- GaN (wurtzite), Zn content 25% and Ti content 25% of cation sites, zero external stress, random alloy modelled by one Ga24Zn12Ti12N48 SQS: r2SCAN+rVV10 (remark: not checked against measurements) longitudinal sound speed along c at open circuit 7.39 km/s
- tetragonal P42/nmc HfO2 co-doped with Gd on 3.12% of cation sites and F on 1.56% of anion sites, zero external stress, random alloy modelled by one Hf31GdO63F SQS: r2SCAN+rVV10 (remark: the cell is held, and may deform if free) effective polar phonon frequency 132 cm-1
- a 3-layer stack of MoSe2 in AbA BcB AbA stacking, sites lettered from the bottom, anions in capitals: rev-vdW-DF2 (remark: not checked against measurements) mean electrostatic potential at layer 2's atoms minus layer 1's (from the bottom) -40.4 mV, mean electrostatic potential at layer 3's atoms minus layer 2's (from the bottom) 40.4 mV
- oxygen vacancy in amorphous mixed Ga–Zn oxide, metal ratio Ga:Zn = 1:2, number of atoms: 156, sample index: 1: hybrid DFT (HSE06) (remark: a learned potential made the glass; not checked against measurements; the RPA puts such levels lower in energy) transition level below conduction band (+2/0, between each charge's most stable site) 0.12 eV
- CH3C(O)CHCHC(CC)CC* on Ru(10-11): RPBE//rev-vdW-DF2 (remark: the same calculation in rev-vdW-DF2 missed its lab check) formation energy (against CH4(g), H2O(g) and H2(g)) 12.43 eV
- Ru_Al at the (112)[1-10] symmetric tilt grain boundary in θ-CuAl2, solute on the Al site 1.1 Å away from the interface plane, boundary area of 0.83 nm² per solute atom: DFT (r2SCAN) (remark: not checked against measurements; a lower, rearranged form isn't counted) segregation energy from a substitutional site in bulk CuAl2 (negative if bound) -0.87 eV
- a-InGaZnO4 model prepared by cooling at 3 K/ps, In atom (bonded to 6 O; 3.96 Å from the defect) at an O vacancy (charge +2; the missing O was bonded to 2 Ga and 2 Zn; nearest metals Ga at 2.1 Å, Zn at 2.2 Å, Zn at 2.3 Å, Ga at 2.3 Å and In at 3.4 Å): DFT (r2SCAN) (remark: not checked against measurements; a learned potential made the glass; without the cell's charged background, about 0.2 eV higher per unit of positive charge; with the core hole its sign may differ) initial-state In 1s binding-energy shift (relative to its element's mean in the defect-free film) 0.09 eV, initial-state In 1s binding-energy shift (relative to the same atom without the defect) 0.48 eV
- hydroxylated monoclinic HfO2(-111) surface (2.3 terminal OH/nm², 2.3 bridging OH/nm²), O atom (bonded to C, and to Hf of the surface) of intact adsorbed hexafluoroacetylacetone (enol), areal coverage of 0.76 per square nanometer: HSE06 ΔSCF on r2SCAN+rVV10 geometries (remark: its lab check passed, but had no case like this; at best metastable, as a reacted form is lower; a bond of the surface opens) core-level O 1s binding energy (from the vacuum level of the adsorbate-free surface, calibrated to one measured line) 536.75 eV, core-level O 1s binding-energy shift (relative to the substrate's own line) 1.55 eV
- CaHfO3 perovskite, P21/m phase, (001) film, biaxial strain of -1%, a ≤ b in pseudocubic notation: DFT (LDA) (remark: not checked against measurements) lattice constant a 3.898 Å, lattice constant b 3.898 Å, lattice constant c 3.968 Å, volume per formula unit 60.25 Å³, mean bond angle at the anions that join octahedra 144.4 degrees, largest deviation of a cell angle from 90° 2.0 degrees
- gas-phase RuH⁺ production via e⁻ + RuH(CO) → RuH⁺ + CO + 2e⁻: CCSD(T)//ωB97X-D3(BJ) (remark: not checked against measurements; a large triples correction; a ground state's spin is unsure) thermochemical threshold energy at 0 K 10.32 eV
- anatase TiO2 with 2 Ga for Ti and 2 Cl for O in 8 formula units, lowest arrangement found, stress-free, space group P21, the ideal anatase cell's axes a ≤ b, single domain at 0 K and fixed strain: DFT (LDA) (remark: the same calculation in r2SCAN+rVV10 missed its lab check; the anatase cell is probably only metastable) mean static permittivity 23.9, static permittivity along a 29.0, static permittivity along b 29.0, static permittivity along c 13.7
- TiN(100) (clean surface), bis(ethylbenzene)molybdenum adsorbed on a full inhibitor layer of trimethoxy(propyl)silane (bound by Si(nPr)(OMe)3 → SiC5H13O2* + CH3O*; 1.7 per nm²), less one molecule per cell,, 10 Pa gas pressure, 1.78 nm² cell: transition-state theory on r2SCAN+rVV10 (remark: not checked against measurements; its electronic state is in doubt; with estimated vibrations) log10 of the equilibrium fractional coverage by the intact molecule, ignoring reactions (250 °C) -5.9
- cubic In2O3, defect pair of F on the O site and N on the O site, charge +1, spin 1/2, about C1 symmetry, nucleus: O with 4 In at 2.11 to 2.26 Å, 2.91 Å from the atom with the most spin: DD-PBE0 on HSE06 geometries isotropic ¹⁷O hyperfine coupling a -7.50 MHz, axial ¹⁷O hyperfine coupling b (A∥ = a + 2b) -7.16 MHz, quadrupole coupling eQVzz/h of ¹⁷O -2.33 MHz, net spin on the atom (in its Voronoi cell) 0.037 electrons
- fragmentation of an isolated P(SiH3)2 molecule into P(SiH3)⁻ and SiH3 upon electron attachment: B2GP-PLYP-D3(BJ)//ωB97X-D3(BJ) (remark: not checked against measurements) thermochemical threshold energy at 0 K 1.33 eV
- amorphous SiO2 with a surface OH density of 4.1 nm⁻², Zr atom (in C7H11NZr; bonded to N and 5 C, and to 2 O of the surface) of the adsorbed product of the step O-H* + O-Zr(C5H5)(NMe2)2* → (O)2Zr(C5H5)(NMe2)* + HNMe2 (earlier: ZrCp(NMe2)3 binds at O-H and loses NMe2 as HNMe2), areal coverage of 0.69 per square nanometer: r2SCAN+rVV10 (remark: one small patch, and a learned potential made the glass; the surface is metastable, as it has a lower form; the product may have lower forms) bond length Zr-N 2.09 Å, shortest bond length Zr-C 2.50 Å, longest bond length Zr-C 2.54 Å, shortest bond length Zr-O (to the surface) 1.98 Å, longest bond length Zr-O (to the surface) 2.04 Å, height above the adsorbate-free surface's top heavy atom 0.9 Å
- transition state of the gas-phase reaction Ru(C2H5)Cp(CO) + cyclo[NHSiH2NHSiH2] → RuH(cyclo[NSiH2NHSiH2])(C2H5)Cp(CO), singlet path; second reactant: a molecular model of a silazane ring of two Si; surface modeled: silicon nitride: ωB97X-D3(BJ) H-N distance (breaking bond) 1.58 Å, H-N Mayer bond order (breaking bond) 0.17, Ru-H distance (forming bond) 1.58 Å, Ru-H Mayer bond order (forming bond) 0.68, Ru-N distance (forming bond) 2.10 Å, Ru-N Mayer bond order (forming bond) 0.45
- Mo (space group Im-3m), H trapped at a vacancy, H next to 5 Mo, including the vacancy's formation, H taken from H2 gas: RPBE on rescaled r2SCAN geometries (remark: not checked against measurements) solution energy (without zero-point energy) 2.54 eV, solution energy (with zero-point energy from r2SCAN) 2.53 eV
- Al(CH3)2/Al-terminated RuAl(100) with an Ru precoverage of 22.3 nm⁻², simulation cell of 1.07 nm² in the surface plane: rev-vdW-DF2 (remark: the program warned about an electronic state; an adsorbed state may be short-lived; the layer is metastable) net Bader charge on the adsorbate 0.80 e, work function change on adsorption -0.63 eV, highest harmonic wavenumber of the adsorbate 3014 cm-1
- ScAl7N8 (space group Cm), interstitial Mo, an ordered alloy, in the growth that favours it most, with chemical potentials relative to the elements of 0 eV for Mo: r2SCAN with HSE06 band edges (remark: a lower state may be missing; not checked against measurements) formation energy with Fermi level at valence band top (charge +1) 4.46 eV, formation energy with Fermi level at valence band top (charge 0) 8.52 eV
- clean (111) surface of copper, reaction Ru(EtCp)2 → C14H17Ru* + H* (by C-H scission; Ru(EtCp)2 = bis(ethylcyclopentadienyl)ruthenium) at a full inhibitor layer of acetylacetone (enol) (bound by Hacac → C5H7O2* + ½ H2; 2.7 per nm²), less one molecule per cell,, 10 Pa gas pressure, 1.48 nm² cell: transition-state theory on r2SCAN+rVV10 (remark: not checked against measurements; assumes that the H is carried off; the inhibitors move aside, over an unknown barrier; with estimated vibrations) log10 of the net rate per site in s⁻¹, ignoring competing reactions (150 °C) -8.6, log10 of the net rate per site in s⁻¹, ignoring competing reactions (250 °C) -7.0, log10 of the net rate per site in s⁻¹, ignoring competing reactions (350 °C) -6.0
- O-vacancy defect near the interface of an amorphous Al2O3 film on amorphous In3GaZn2O8, 2.1 Å into the amorphous Al2O3 from interface 2, total charge +1, reaction: H in the O vacancy → the vacancy + H on a nearby anion: r2SCAN + transition-state theory with a kT/h prefactor (remark: one path at one site in one model; the products have a lower arrangement; not checked against measurements) log10 of the zero-point-corrected reverse rate per second (at 125 °C) 8.3, log10 of the zero-point-corrected reverse rate per second (at 400 °C) 10.4
- Si0.5Ge0.5(100)-(2×1) with its dimer atoms each bearing one F, etch step (*Ge)SiF3 + HF(g) → *GeH + SiF4(g) (HF breaking the last Si-Ge back bond; once the site has reacted with 2 F2), Si site with initial d(Si–F) = 1.56, 1.59, 1.59 Å and d(Si–Ge) = 2.36 Å, 1.22 nm² supercell: HSE06-D3(BJ)//r2SCAN+rVV10 (remark: not checked against measurements; one random arrangement of the alloy) adsorption energy before reaction (negative if bound) -0.37 eV
- HNMe2 adsorbed on Ir(111), with a quarter layer of O in fcc hollows (2×2), intact molecule, surface coverage 0.98 nm^-2: rev-vdW-DF2 (remark: not checked against measurements) adsorption energy (negative if bound) -1.61 eV
- Hf(OiPr)4 adsorbed on W(110), with half a layer of O in threefold hollows (2×1), intact molecule, surface coverage 0.59 nm^-2: r2SCAN+rVV10 shortest bond from adsorbate Hf to surface O 2.17 Å, shortest bond from adsorbate O to surface W 2.11 Å, largest change in Hf-O bond length on adsorption 0.220 Å, largest change in C-O bond length on adsorption 0.056 Å, largest change in C-H bond length on adsorption 0.043 Å
- gas-phase reaction SiH2(NHtBu)2 + NH3 → SiH(NH2)(NHtBu)2 + H2: ωB97M(2)//PBE0-D3(BJ) (remark: not checked against measurements; the barrier from the reactants' complex may be much higher) activation enthalpy at 298 K (one step, from separated reactants) 139.1 kJ/mol
- one V atom on free-standing monolayer 1H-MoS2 with a vacancy of one Mo and three of its S neighbours (cut from the upper face): rev-vdW-DF2 on r2SCAN+rVV10 geometries (remark: the same calculation in r2SCAN+rVV10 missed its lab check) binding energy (at its deepest site, against the free atom, positive if bound) 6.94 eV, energy relative to an adatom on the pristine sheet (at its deepest site) -4.29 eV
- GaN, interstitial Cu: DFT (r2SCAN) distance from the Cu atom to its nearest neighbour, N (charge +1) 1.99 Å
- beta-Si3N4, interstitial Fe, charge +1, spin 3/2, about S6 symmetry, nucleus: N with 3 Si at 1.75 to 1.76 Å, 2.44 Å from the atom with the most spin, mean of 6 alike: PBEsol on HSE06 geometries isotropic ¹⁴N hyperfine coupling a 2.65 MHz, axial ¹⁴N hyperfine coupling b (A∥ = a + 2b) 0.73 MHz, quadrupole coupling eQVzz/h of ¹⁴N -1.31 MHz, net spin on the atom (in its Voronoi cell) 0.024 electrons
- aqueous [Ge(OH)(H2O)2]⁺, trigonal pyramidal, singlet: B3LYP-D4/C-PCM with 12 explicit outer waters mean bond length from Ge to hydroxide 1.853 Å, mean bond length from Ge to water 2.052 Å, mean number of hydrogen bonds donated to the outer waters 5, mean number of hydrogen bonds accepted from the outer waters 1.5
- substitutional C atom in the top layer of Ti(0001), C shifts off the site during geometry optimization: r2SCAN+rVV10 on rescaled rev-vdW-DF2 geometries (remark: the same calculation in rev-vdW-DF2 missed its lab check on pure metals; magnetic, but relaxed without spin; a whole plane shifted sideways, so it may depend on the slab's size) substitution energy (C taken from gaseous CH4 minus 2 H2, Ti returned to solid Ti) 0.96 eV
- zinc-blende CdS (space group F-43m), In on Cd's site: DFT (r2SCAN) Bader charge of the In atom (defect charge +1) 1.38 e
- amorphous In-Ga-Zn-O (In:Ga:Zn = 1:3:2), Ga atom (neighbours O at 1.82, 1.83 and 1.86 Å; nearest metal Ga at 3.03 Å; 1.84 Å from the defect) with the most spin in its sphere at an O vacancy (charge +1; the missing O was bonded to 3 Ga; nearest metals Ga at 1.7 Å, Ga at 1.8 Å, Ga at 1.9 Å, Zn at 3.5 Å and Zn at 3.5 Å): LAK on r2SCAN geometries (remark: a learned potential made the glass; this form is never the stable one in HSE06) net s spin on the atom (in its PAW sphere) 0.054 electrons, net p spin on the atom (in its PAW sphere) 0.085 electrons, net d spin on the atom (in its PAW sphere) 0.010 electrons